DFT results

According to r²SCAN on r²SCAN+rVV10 geometries, a slab model of the tetragonal Hf0.5Zr0.5O2 (112) surface (P42/nmc, free-standing, 8 cation layers) (indexed using lattice parameters 3.6, 3.6 and 5.2 Å, Hf planes alternating with Zr planes, 3 O-to-NH exchange(s) per 37 Å² on each of the two surfaces) (remark: not checked against measurements; rough, as the bare film leaves this phase) has an energy change from the bare film (per O replaced by NH, taking up NH3 and giving off H2O, negative if favorable) of 1.034 eV.

At the r²SCAN on r²SCAN+rVV10 geometries level, a slab model of the tetragonal ZrO2 (001) surface (P42/nmc, free-standing, 6 cation layers) (1 adsorbed H2O per face per 26 Å² surface unit cell, indices based on a 3.6 × 3.6 × 5.2 Å unit cell) (remark: the same calculation in r2SCAN+rVV10 missed its lab check; the film left that phase as it relaxed, and what it became depends on the search) shows an energy change from the bare film (per H2O taken up, negative if favorable) of -1.812 eV.

At the r²SCAN+rVV10 level, an isolated slab with 8 metal-atom layers built from bulk ferroelectric Pca21 HfO2 in the (011) orientation (polar axis ∥ c, 1×2 cell (74 Å²), OH⁻ adsorption on the (+) face and H⁺ adsorption on the (−) face, 3 each per cell) (remark: not checked against measurements; includes the effect of the field from its faces' net charge; it may have no barrier to the lower form; rough, as the bare film leaves this phase; only metastable) shows an energy change from the bare film (per pair of charges put on the faces, taking up H2O, negative if favorable) of -1.292 eV.